{"formula": "RbTl2PuI6", "sg": "R3", "xc": "r2SCAN+rVV10", "saturation magnetization [T]": 0.12}
{"formula": "K6Na14MgTl18", "sg": "Pm-3", "xc": "HSE06", "calculated bandgap energy [eV]": 0.2}
{"formula": "ZrMnSi2", "sg": "Immm", "xc": "r2SCAN", "heat of formation [eV atom⁻¹]": -0.6}
{"formula": "HfZn5", "sg": "P-62m", "xc": "r2SCAN", "ε′(633 nm)": 8.8, "ε″(633 nm)": 24}
{"formula": "Sc2Zn3Ga2", "sg": "C2/m", "xc": "r2SCAN", "⟨q_Bader⟩(Sc) [e]": 1.50, "⟨q_Bader⟩(Zn) [e]": -0.45, "⟨q_Bader⟩(Ga) [e]": -0.82}
{"formula": "SrMg4Pt2", "sg": "P42/mnm", "xc": "r2SCAN", "interband ε_2 at 3 eV": 7.1, "interband ε_2 at 5 eV": 3.0}
{"formula": "CaLa2MgCo", "sg": "P4/mmm", "xc": "r2SCAN", "ħω_p (intraband, unscreened) [eV]": 3.20, "smallest principal value of unscreened ħω_p [eV]": 2.88, "energy of the lowest plasmon mode [eV]": 10.78, "negative of the ratio of the real to the imaginary part of the permittivity at 633 nm": 0.34, "solar absorptance at zero transmittance [%]": 40, "VLT (10 nm film) [%]": 31}
{"formula": "Sr2RhAs", "sg": "P21/m", "xc": "r2SCAN+rVV10", "reflectivity (450 nm) [%]": 37, "reflectivity (550 nm) [%]": 44, "reflectivity (633 nm) [%]": 45, "reflectivity (650 nm) [%]": 46}
{"formula": "Na2HfTe3O12", "sg": "R-3m", "xc": "r2SCAN shifted to the HSE06 gap", "long-wavelength limit of the optical refractive index n_∞": 1.77, "ε_inf": 3.12, "refractive index at 589 nm": 1.80, "long-wavelength birefringence": 0.054, "birefringence at a wavelength of 589 nm": 0.060, "Abbe number (ν_d)": 31}
{"formula": "TaNb2Mn", "sg": "I4/mmm", "xc": "r2SCAN", "reflectivity (450 nm) [%]": 57, "reflectivity (550 nm) [%]": 58, "reflectivity (633 nm) [%]": 58, "reflectivity (650 nm) [%]": 59}
{"formula": "CsZnPdF6", "sg": "Imma", "xc": "HSE06", "calculated lowest direct bandgap [eV]": 2.66}
{"formula": "YScRh2", "sg": "P4/mmm", "xc": "r2SCAN", "plasma energy [eV]": 4.48, "r.m.s. Fermi speed [×10⁵ m/s]": 6.16, "product of resistivity and mean free path [×10⁻¹⁶ Ω m²]": 16.5, "minimum plasma energy ħω_p [eV]": 4.31, "largest intraband plasma frequency [eV]": 4.81, "resistivity–mean free path product along the best axis [×10⁻¹⁶ Ω m²]": 14.5}
{"formula": "Ag2Cr2O7", "sg": "P-1", "xc": "r2SCAN", "Cr–O nearest-neighbor distance [angstrom]": 1.60, "Ag–O nearest-neighbor distance [angstrom]": 2.31}
{"formula": "KRhF6", "sg": "R-3", "xc": "r2SCAN", "dE_g/dP [meV/GPa]": -14.2, "calculated hydrostatic deformation potential of the gap (dE_g/dlnV) [eV]": 0.29, "calculated slope of the minimum direct gap vs. ln(V/V_0) [eV]": 0.16, "fractional change in magnetic moment per fractional change in volume": 0.06, "incompressibility K [GPa]": 20.7}
{"formula": "MgV2O4", "sg": "C2/c", "xc": "r2SCAN+U", "elastic tensor component C46 [GPa]": 0.1}
{"formula": "NiIr5Ga6", "sg": "P2/m", "xc": "r2SCAN", "(ρλ)_max (worst transport axis) [×10⁻¹⁶ Ω m²]": 22.4}
{"formula": "CsTl2PbBr5", "sg": "Immm", "xc": "HSE06", "calculated lowest direct bandgap [eV]": 3.06, "calculated E_gap with SO coupling [eV]": 2.36, "calculated smallest direct gap including spin–orbit coupling (SOC) [eV]": 2.36}
{"formula": "Mo2Mn6P3", "sg": "Pmmn", "xc": "r2SCAN", "principal component of the electric field gradient at the molybdenum site [×10²¹ V/m²]": -2.83, "EFG asymmetry parameter η at the Mo site": 0.72, "magnitude of the Mo quadrupole coupling constant [MHz]": 1.50, "position of the highest-frequency peak in the molybdenum NQR spectrum [MHz]": 0.417}
{"formula": "C14H14N4O6", "sg": "P-1", "xc": "r2SCAN+rVV10", "per-atom electron population of the occupied N(2p) states": 2.6, "VBM-referenced center of mass of the occupied N 2p partial DOS [eV]": -5.38}
{"formula": "Y4PtAg3", "sg": "P4/mmm", "xc": "r2SCAN", "per-atom electron population of the occupied Y(4d) states": 2.1, "occupied Y 4d band center relative to the Fermi level [eV]": -2.16, "per-atom electron population of the occupied Pt(5d) states": 9.0, "occupied Pt 5d band center relative to the Fermi level [eV]": -3.42, "per-atom electron population of the occupied Ag(4d) states": 9.7, "occupied Ag 4d band center relative to the Fermi level [eV]": -5.24}
{"formula": "Mn2WSi", "sg": "P4/mmm", "xc": "r2SCAN", "remark": "metallic, and in good metals electrons carry most of the heat", "B/G ratio": 1.79, "speed of sound (longitudinal) [km s⁻¹]": 6.74, "transverse elastic wave velocity v_t [km s⁻¹]": 3.81, "average speed of sound [km s⁻¹]": 4.24, "Debye temperature (Θ_D) [K]": 552, "minimum lattice thermal conductivity κ_min [W/mK]": 1.5}
{"formula": "CdSbP", "sg": "C2", "xc": "HSE06", "calculated bandgap energy [eV]": 0.7}
{"formula": "(NH4)2PO3F·H2O", "sg": "P21/c", "xc": "r2SCAN+rVV10 shifted to the HSE06 gap", "long-wavelength limit of the optical refractive index n_∞": 1.46, "ε_inf": 2.14, "refractive index at 589 nm": 1.47, "long-wavelength birefringence": 0.009, "birefringence at a wavelength of 589 nm": 0.009, "Abbe number (ν_d)": 84}
{"formula": "SrFe2In3", "sg": "Cmcm", "xc": "r2SCAN", "net spin moment [μB/atom]": 0.0}